crystal; space group; lab value; theory; Debye temperature from elastic constants [K]
Ti5Te; Cmmm; -; r2SCAN; 357.5
rhombohedral Lu2NS; R3m; -; PBEsol; 399.9
delta′-NbN; P63/mmc; NbN (phase not stated): Debye temperature = 309 K; r2SCAN; 758.1
monoclinic Pt5Li; C2/m; -; PBEsol; 303.6
monoclinic BaAg2SiTe3Se; Cm; -; SevenNet-0 (machine-learned potential); 129.5
rhombohedral BaIn2PbCl6; R3; -; HSE06; 109.5
tetragonal BaPbW2O8; I-4m2; -; N12; 146.6
orthorhombic ZrV2C2; Immm; -; PBEsol; 705.4
rhombohedral LiK2BiBr6; R3; -; HISS; 106.6
tetragonal CoGa2; P4/mmm; -; rev-vdW-DF2; 402.3
Cu4Zn2Ge2Se5S3; P1; -; PBEsol; 299.6
LaScO3; P21/m; -; PBEsol; 411.2
rhombohedral Ir3Au; R-3m; -; r2SCAN; 323.4
Mg5STe4; R3m; -; PBEsol; 197.7
Na2HgSiSeTe3; Cm; -; PBEsol; 133.6
tetragonal Cu2AlBSe4; I-4; -; HSEsol; 344.4
tetragonal Cu2ZnTiS4; I-42m; -; N12; 305.2
orthorhombic La2BiSb2; Immm; -; PBEsol; 207.7
orthorhombic anhydrous magnesium sulfate; Pmn2_1; -; PET-OMAD-S (machine-learned potential); 576.2
Y2AlInO6; P21/c; -; PBEsol; 545.6
orthorhombic Mn6AlGa2Si3; Immm; -; MACE-MPA-0 (machine-learned potential); 442.5
monoclinic V2Cu; P2_1/m; -; PBEsol; 408.1
orthorhombic In3SbSeS; Cmcm; -; PET-OMAD-S (machine-learned potential); 213.4
Ba2LuO3Br; P4/nmm; -; PBEsol; 276.8
Y2Zn2AsSbO2; P4mm; -; PBEsol; 303.6
FeB4; Pnnm; -; r2SCAN; 1146
rhombohedral BaLaTe2; R-3m; -; PBEsol; 195.3
orthorhombic ScGa2AlN4; Pmm2; -; N12; 607.5
tetragonal Li2Cu2TiS4; I-42m; -; HISS; 324.7
Ca4B2O6BrCl; P3m1; -; PBEsol; 420.2
tetragonal InAl2Sb3; I-4m2; -; r2SCAN; 259.1
BeCdSn2P4; I-4; -; PBEsol; 344.6